Simulation summary

HSE06 on r²SCAN geometries predicts that an In atom (bonded to 4 O and 1 H; to 5 O without the defect; 2.29 Å from the defect) at an O vacancy holding one H (charge +1; as H on metal; the missing O was bonded to 3 In; nearest metals In at 2.0 Å, In at 2.2 Å, In at 2.3 Å, Ga at 3.2 Å and Zn at 3.6 Å) in amorphous InGaZnO4 of low density (4.75 g/cm³) (remark: such values missed their lab check, which had only other elements; a learned potential made the glass) has a ¹¹⁵In quadrupole coupling C_Q (eQV_zz/h) of -419 MHz.